Simulation summary

4H-SiC in P63mc, Mg on Si's site next to Si on C's site, 4H polytype, charge +4, Cs symmetry by r2SCAN meta-GGA (remark: further local modes may be missing) → mean distance from Si to 3 C neighbours (for the defect's Si) 1.844 Å, net spin moment 0 μB